Computed values

orthorhombic distrontium germanide (Pnma); G0W0 from r²SCAN, with spin-orbit coupling where it matters, averaged at 300 K, over all directions; mean hole mass by G0W0: 0.55 mₑ
barium tritelluride (BaTe3) (P-421m); G0W0 from r²SCAN, with spin-orbit coupling where it matters, averaged at 300 K, over all directions; mean hole mass by G0W0: 1.806 mₑ
AgMgGaSe3 (Cm); G0W0 from r²SCAN, with spin-orbit coupling where it matters, averaged at 300 K, over all directions; mean hole mass by G0W0: 0.803 mₑ
GaAl2N3 (Cmc21); G0W0 from r²SCAN, with spin-orbit coupling where it matters, averaged at 300 K, over all directions; mean hole mass by G0W0: 1.06 mₑ
InSbTe3 (R3m); G0W0 from r²SCAN, with spin-orbit coupling where it matters, averaged at 300 K, over all directions; mean hole mass by G0W0: 0.279 mₑ